We ran DFT (r2SCAN) on TiSi3O8 in P3m1 (+4.5% (10-10) biaxial strain) (remark: doubtful) and found that its strain-induced change in total energy is 45.66 meV per atom.